{"compound": "MoP", "space_group": "P-6m2", "system": "+1.5% shear strain between [11-20] and [1-100]", "method": "DFT-PBEsol", "resistivity ρ at 300 K [μΩ·cm]": 10}
{"compound": "TiTa2Mo", "space_group": "Fm-3m", "method": "DFT-PBEsol", "resistivity ρ at 300 K [μΩ·cm]": 20}
{"compound": "Ta2WNbP4 (tantalum tungsten niobium phosphide)", "space_group": "P-6m2, hexagonal", "method": "DFT-PBEsol", "resistivity ρ at 300 K [μΩ·cm]": 23}
{"compound": "BaTaO3", "space_group": "Pm-3m", "system": "on the lattice of BaScO3", "method": "DFT-PBEsol", "resistivity ρ at 300 K [μΩ·cm]": 12}
{"compound": "CaZn intermetallic", "space_group": "Pm-3m, cubic", "method": "DFT-PBEsol", "resistivity ρ at 300 K [μΩ·cm]": 15}
{"compound": "La4Se3S", "space_group": "Pm-3m, cubic", "method": "DFT-PBEsol", "resistivity ρ at 300 K [μΩ·cm]": 17}
{"compound": "TiPtCu2 intermetallic", "space_group": "Cmcm, orthorhombic", "method": "DFT (r2SCAN)", "resistivity ρ at 300 K [μΩ·cm]": 65}
{"compound": "LaPtGe (lanthanum platinum germanide)", "space_group": "I4_1md, tetragonal", "method": "DFT-PBEsol", "resistivity ρ at 300 K [μΩ·cm]": 138}
{"compound": "Zr6CN5", "space_group": "P-31m", "system": "on the lattice of Nb6CN5", "method": "DFT (r2SCAN)", "resistivity ρ at 300 K [μΩ·cm]": 15}
{"compound": "Cu5Sn intermetallic", "space_group": "R32, rhombohedral", "experiment": "Cu5Sn (phase not stated): resistivity 27.5 μΩ cm (298 K)", "method": "DFT-PBEsol", "resistivity ρ at 300 K [μΩ·cm]": 7}
{"compound": "Ti2PtSi2 (titanium platinum silicide)", "space_group": "P4/mbm, tetragonal", "method": "DFT (r2SCAN)", "remark": "doubtful", "resistivity ρ at 300 K [μΩ·cm]": 111}
{"compound": "CaAlIn intermetallic", "space_group": "I4/mmm, tetragonal", "method": "DFT (r2SCAN)", "resistivity ρ at 300 K [μΩ·cm]": 25}
{"compound": "ZrNi4Ag intermetallic", "space_group": "F-43m, cubic", "system": "(001) plane strained biaxially by +2.4%, remaining dimensions unchanged", "method": "DFT-PBEsol", "resistivity ρ at 300 K [μΩ·cm]": 15}
{"compound": "TaNb2C2", "space_group": "R-3m", "method": "DFT (r2SCAN)", "resistivity ρ at 300 K [μΩ·cm]": 16}
{"compound": "Ca2IrSi (calcium iridium silicide)", "space_group": "Amm2, orthorhombic", "method": "DFT (r2SCAN)", "resistivity ρ at 300 K [μΩ·cm]": 26}
{"compound": "SrCuIn3 intermetallic", "space_group": "I4mm, tetragonal", "system": "lattice parameters set to LaCuIn3 values", "method": "DFT (r2SCAN)", "resistivity ρ at 300 K [μΩ·cm]": 11}
{"compound": "Ta2CoAl3", "space_group": "R-3m", "method": "DFT-PBEsol", "resistivity ρ at 300 K [μΩ·cm]": 37}
{"compound": "Ta2WGe6 (tantalum tungsten germanide)", "space_group": "C222, orthorhombic", "method": "DFT (r2SCAN)", "resistivity ρ at 300 K [μΩ·cm]": 46}
{"compound": "Ti7Al", "space_group": "P4/mmm", "method": "DFT-PBEsol", "resistivity ρ at 300 K [μΩ·cm]": 92}
{"compound": "TiRuAl5", "space_group": "P4/mmm", "method": "DFT-PBEsol", "resistivity ρ at 300 K [μΩ·cm]": 16}
{"compound": "Hf2NS", "space_group": "P6_3/mmc, hexagonal", "method": "DFT-PBEsol", "resistivity ρ at 300 K [μΩ·cm]": 24}
{"compound": "rock-salt ZrN", "space_group": "Fm-3m", "system": "+1.6% biaxial strain in the (110) plane, other dimensions held", "experiment": "unstrained ZrN (rock-salt, Fm-3m): resistivity 13.6 μΩ cm (bulk, approximate)", "method": "DFT (r2SCAN)", "resistivity ρ at 300 K [μΩ·cm]": 17}
{"compound": "ZnLaNi2As2 (zinc lanthanum nickel arsenide)", "space_group": "P-3m1, trigonal", "system": "lattice parameters set to MgLaNi2As2 values", "method": "DFT-PBEsol", "resistivity ρ at 300 K [μΩ·cm]": 68}
{"compound": "TiGe2 (titanium germanide)", "space_group": "Fddd, orthorhombic", "system": "lattice parameters set to TiSi2 values", "experiment": "unstrained TiGe2 (Fddd): resistivity 20 μΩ cm", "method": "DFT (r2SCAN)", "resistivity ρ at 300 K [μΩ·cm]": 10}